[PBEsol] H2CdO2, sheet: ionization potential = 4.31 eV
[MS2] ordered W0.5Mo0.5Te2, two-dimensional (2D) nanosheet: ionization potential = 4.93 eV
[LDA] ordered SnS1.5Se0.5, two-dimensional (2D) nanosheet (remark: doubtful): ionization potential = 6.37 eV
[PBEsol] Sn3V2O8, sheet: ionization potential = 5.70 eV
[HSE06] ordered ZnSe0.5Te0.5, two-dimensional (2D) nanosheet, using the Sn2SeTe cell parameters (remark: doubtful: a control may not isolate what it is meant to, or may not be quite as described): ionization potential = 6.05 eV
[LDA] Sb4S3SeTe2, two-dimensional (2D) nanosheet (remark: doubtful): ionization potential = 5.26 eV
[optB88-vdW] Sb2S3, two-dimensional (2D) nanosheet: ionization potential = 6.37 eV
[revPBE] ZrS2, two-dimensional (2D) nanosheet, +4.8% in-plane uniaxial strain perpendicular to the shortest lattice vector: ionization potential = 6.40 eV